Calculated properties

Within DFT (r2SCAN), the (112) surface of ZrRhCu2 (I4/mmm) is found to have a H adsorption energy (r2SCAN) of -0.76 eV.
The (1 1 2) face of D022 tantalum trialuminide was studied in DFT (r2SCAN), where its H adsorption energy (r2SCAN) equals -0.67 eV, its OH adsorption energy using the regularized-restored SCAN (r²SCAN) functional equals -1.34 eV and its r²SCAN adsorption energy difference ΔE_H − ΔE_OH equals 0.67 eV.
The (0 0 1) face of Ni3Sn2Sb (Cmcm, #63) (slab: large) was studied in DFT (r2SCAN), where its H adsorption energy (r2SCAN) equals -0.478 eV.
Within DFT (r2SCAN), the (1 1 4) face of Sr2Pd2Pt2P3 (I-4m2, #119) (slab: large) is found to have a H adsorption energy (r2SCAN) of -0.29 eV, a S adsorption energy (r2SCAN) of -0.884 eV and a r2SCAN adsorption energy of H relative to that of S of 0.59 eV.
Within DFT (r2SCAN), the (1 2 3) face of Fe5Al6 (Immm, #71) is found to have a H adsorption energy (r2SCAN) of -0.52 eV, a N adsorption energy (r2SCAN) of -1.06 eV and a r2SCAN adsorption energy of H relative to that of N of 0.541 eV.
The (1 1 2) face of TiGaAl2 (I4/mmm, #139) was studied in DFT (r2SCAN), where its H adsorption energy (r2SCAN) equals -0.46 eV, its OH adsorption energy using the regularized-restored SCAN (r²SCAN) functional equals -1.379 eV and its r²SCAN adsorption energy difference ΔE_H − ΔE_OH equals 0.92 eV.
Within DFT (r2SCAN), the (1 0 0) face of rutile-type tantalum(IV) oxide is found to have a H adsorption energy (r2SCAN) of -0.22 eV.
Within DFT (r2SCAN), the (2 0 -1) face of Fe3CoAl (Cm, #8) is found to have a H adsorption energy (r2SCAN) of -0.85 eV, a N adsorption energy (r2SCAN) of -1.07 eV and a r2SCAN adsorption energy of H relative to that of N of 0.224 eV.